Simulation summary

Q: What does transition-state theory on HSE06-D3(BJ)//r2SCAN+rVV10 give for tricarbonyl(trimethylenemethane)ruthenium adsorbed on chlorinated (1̄11) surface of monoclinic HfO₂ with terminal and bridging Cl coverages of 2.3 and 6.9 nm⁻², respectively (1.31 nm² cell) (remark: not checked against measurements; includes the strain of a crowded layer)?
A: The log10 of the rate constant of molecular desorption in s⁻¹ (150 °C) is 10.8, the log10 of the rate constant of molecular desorption in s⁻¹ (250 °C) is 12.0 and the log10 of the rate constant of molecular desorption in s⁻¹ (350 °C) is 12.8.

Task: estimate the transition-state theory on r2SCAN+rVV10 result for the reaction O-H* + AlHMe2 → O-AlMe2* + H2 (AlHMe2 = hydridodimethylaluminium) at a full inhibitor layer of (dimethylamino)trimethylsilane (bound by SiMe3(NMe2) + H* → SiC3H9* + C2H7N; 0.7 per nm²) on methyl-functionalized amorphous SiO₂ (model of SiOCH) with 2.8 Si-CH₃/nm² and 1.4 OH/nm² (1.45 nm² cell, gas at 10 Pa) (remark: not checked against measurements; one patch of a glass that a learned potential made; the slab may have a lower form; with estimated vibrations).
Answer: log10 of the net rate per site in s⁻¹, ignoring competing reactions (150 °C) -5.1, log10 of the net rate per site in s⁻¹, ignoring competing reactions (250 °C) -4.4 and log10 of the net rate per site in s⁻¹, ignoring competing reactions (350 °C) -3.9

Q: What does optB88-vdW//r2SCAN+rVV10 give for the reaction AlEt3 → AlEt2* + Et* (AlEt3 = triethylaluminium) at a full inhibitor layer of butanethiol (bound by BuSH → C4H9S* + ½ H2; 5.7 per nm²), less one molecule per cell, on clean (0001) surface of ruthenium (1.57 nm² cell) (remark: not checked against measurements; the top may be a constrained point on the way into the layer)?
A: The transition-state energy (relative to the separated reactants) is 0.17 eV.

Task: estimate the r2SCAN+rVV10 result for dichlorobis(cyclopentadienyl)hafnium adsorbed on a full inhibitor layer of aniline (bound by aniline → C6H6N* + ½ H2; 2.7 per nm²) on clean (110) surface of tungsten (1.48 nm² cell) (remark: not checked against measurements).
Answer: molecular adsorption energy (negative if bound) -0.92 eV

Q: What does transition-state theory on r2SCAN+rVV10 give for the reaction [C6H6N]* + SiH3(NSi2H6) → NSi2H6* + [C6H6N]SiH3* at a full inhibitor layer of aniline (bound by aniline → C6H6N* + ½ H2; 4.5 per nm²), less one molecule per cell, on bare TiN(100) slab (1.78 nm² cell, gas at 10 Pa) (remark: not checked against measurements; an unconfirmed saddle; with estimated vibrations)?
A: The log10 of the prefactor of the reaction from the adsorbed state in s⁻¹ (250 °C) is 13.1 and the log10 of the rate constant of the reaction from the adsorbed state in s⁻¹ (250 °C) is -3.5.

Task: estimate the transition-state theory on rev-vdW-DF2//r2SCAN+rVV10 result for the reaction [C4H9S]* + AlH3(NMe3) → H* + [C4H9S]AlH2(NMe3) (AlH3(NMe3) = trihydrido(trimethylamine)aluminium) at a full inhibitor layer of butanethiol (bound by BuSH → C4H9S* + ½ H2; 6.1 per nm²), less one molecule per cell, on clean (111) surface of copper (1.48 nm² cell, gas at 10 Pa) (remark: not checked against measurements; from a constrained structure, not a true saddle; the top may be a constrained point on the way into the layer; with estimated vibrations).
Answer: Arrhenius activation energy of the reaction from the adsorbed state (250 °C) 0.49 eV, log10 of the rate constant of the reaction from the adsorbed state in s⁻¹ (250 °C) 7.4, log10 of the reverse rate constant in s⁻¹ (250 °C) 2.9 and log10 of the reaction probability per collision (250 °C) -6.7

Q: What does transition-state theory on rev-vdW-DF2//r2SCAN+rVV10 give for Mo(CO)6 adsorbed on a full inhibitor layer of acetic acid (bound by AcOH → C2H3O* + O* + ½ H2; 3.9 per nm²) on clean (110) surface of molybdenum (1.54 nm² cell) (remark: not checked against measurements; with estimated vibrations)?
A: The log10 of the rate constant of molecular desorption in s⁻¹ (150 °C) is 12.4.